Simulation summary

When S2Zr (space group #194) is calculated with vdW-DF, the formation energy is -1.65 eV per atom. As measured, S2Zr (P-3m1) has a formation enthalpy of -135.3 kcal/mol (298 K).

When the (100) theta-Al2O3 surface (space group #12) (slab thickness = 17.4 Å) is calculated with HSE06@PBE, the calculated band gap is 5.97 eV. Experimentally, bulk Al2O3 (θ, C2/m) has a band gap of 7.4 eV.

We ran PBEsol on a nitrogen-on-oxygen substitution (N_O) (site 2 of 4) in Ca2GeO4 (space group #14) (1 in every 16 substituted) and found that its net spin moment of the cell is 1 μB and its largest spin moment on one atom is 0.541 μB.

We ran PBE on the (010) Ta2VW3 surface (space group #65) (slab thickness = 4.5 Å) and found that its density of states within about 0.2 eV of the Fermi level is 1.283 states/eV per atom.